First-principles data

m-hafnium dioxide, lanthanum–lanthanum complex (La(Hf)–La(Hf)) by HSE (remark: the host may rearrange around La_Hf–La_Hf(0)) → metastable charge-state transition level (−/0) referenced to the VBM 1.42 eV, metastable charge-state transition level (−/0) under the CBM 4.27 eV